Task: estimate the HSE06 result for Na substituting for Fe in FeSi2 (space group P4/mmm) (25% Na).
Answer: D(E) averaged from about 0.4 eV below to about 0.4 eV above EF 0.127 states/eV per atom, electron spin polarization in an energy window around EF 96.61 %, total magnetization of the cell 2.995 μ_B and largest single-site spin moment (m_max) 1.450 μ_B

Task: estimate the optB88-vdW result for a neutral missing Ca atom (V_Ca) in Ba5Ca intermetallic (space group Amm2, No. 38) (calculated in a cell of 36 atoms).
Answer: D(E) averaged from about 0.4 eV below to about 0.4 eV above EF 1.574 states/eV per atom

Q: What does optB86b-vdW give for a Co-for-Ge substitution (Co_Ge) in TaGe2 (tantalum germanide) (space group P3_212, No. 153) (substituted fraction x = 1/18)?
A: The D(E) averaged from about 0.4 eV below to about 0.4 eV above EF is 0.412 states/eV per atom, the electron spin polarization in an energy window around EF is -13.93 %, the total magnetization of the cell is 1.025 μ_B and the largest single-site spin moment (m_max) is 0.896 μ_B.

Q: What does r²SCAN+rVV10 give for a Li-for-Pd substitution (Li_Pd) in cubic PdSe2 (substituted fraction x = 1/8)?
A: The D(E) averaged from about 0.4 eV below to about 0.4 eV above EF is 0.525 states/eV per atom.

Task: estimate the r²SCAN result for Co2Pt2Ni4Si3Ge (space group I4mm, No. 107).
Answer: D(E) averaged from about 0.4 eV below to about 0.4 eV above EF 0.679 states/eV per atom and ΔH_mix relative to CoPtNi2Ge2 (P4mm) and CoPtNi2Si2 (P4mm) 2.448 meV/atom

Task: estimate the HSE12s result for a neutral N-on-Ga antisite in Zr10Ga6N (space group P-31m) (34-atom cell).
Answer: D(E) averaged from about 0.4 eV below to about 0.4 eV above EF 0.603 states/eV per atom

Task: estimate the r²SCAN result for a Sn-for-Al substitution (Sn_Al) in FeCoAl2 intermetallic (space group P4/mmm, No. 123) (substituted fraction x = 1/16).
Answer: D(E) averaged from about 0.4 eV below to about 0.4 eV above EF 0.632 states/eV per atom, electron spin polarization in an energy window around EF -32.02 %, total magnetization of the cell 1.943 μ_B and largest single-site spin moment (m_max) 1.209 μ_B

Q: What does r²SCAN give for a neutral missing Al atom (V_Al) (site 1 of 5) in WMoAl10 intermetallic (space group P312, No. 149) (calculated in a cell of 36 atoms) (remark: doubtful: the average over energy may be far from the value at the Fermi level itself, and can even change the other way)?
A: The D(E) averaged from about 0.4 eV below to about 0.4 eV above EF is 0.296 states/eV per atom.

Q: What does r²SCAN+SOC give for TaW6Mo intermetallic (space group P4/mmm, No. 123)?
A: The D(E) averaged from about 0.4 eV below to about 0.4 eV above EF is 0.366 states/eV per atom.

Q: What does PBEsol give for the neutral F interstitial (F_i) in LuCu2O4 (lutetium copper oxide) (space group I4_1/a, No. 88) (calculated in a cell of 28 atoms)?
A: The D(E) averaged from about 0.4 eV below to about 0.4 eV above EF is 0.354 states/eV per atom, the electron spin polarization in an energy window around EF is 16.83 %, the total magnetization of the cell is 2.102 μ_B and the largest single-site spin moment (m_max) is 0.218 μ_B.

Q: What does BEEF-vdW give for a Ga-for-Si substitution (Ga_Si) (site 1 of 2) in CaLaAgSi3 (calcium lanthanum silver silicide) (space group Fmmm, No. 69) (substituted fraction x = 1/12)?
A: The D(E) averaged from about 0.4 eV below to about 0.4 eV above EF is 0.379 states/eV per atom.

Task: estimate the r²SCAN result for Y4RuPt3 intermetallic (space group P4/mmm, No. 123).
Answer: D(E) averaged from about 0.4 eV below to about 0.4 eV above EF 0.423 states/eV per atom

Task: estimate the LDA result for a neutral Sc-on-Pt antisite (5-fold site) in Sc2Pt3CuSi4 (space group P-4m2) (40-atom cell).
Answer: D(E) averaged from about 0.4 eV below to about 0.4 eV above EF 0.449 states/eV per atom

Q: What does OFR2 give for a neutral Ni self-interstitial (Ni_i) in NiCr2S4 (nickel chromium sulfide) (space group Fd-3m, No. 227) (calculated in a cell of 28 atoms) (remark: doubtful)?
A: The D(E) averaged from about 0.4 eV below to about 0.4 eV above EF is 0.543 states/eV per atom, the electron spin polarization in an energy window around EF is 25.54 %, the total magnetization of the cell is 12.15 μ_B and the largest single-site spin moment (m_max) is 2.732 μ_B.

Q: What does PBEsol give for Hf6Ir5Rh intermetallic (space group P-1, No. 2)?
A: The D(E) averaged from about 0.4 eV below to about 0.4 eV above EF is 0.478 states/eV per atom.

Task: estimate the r²SCAN result for BaAg6P2 (barium silver phosphide) (space group P4/mmm, No. 123).
Answer: D(E) averaged from about 0.4 eV below to about 0.4 eV above EF 0.229 states/eV per atom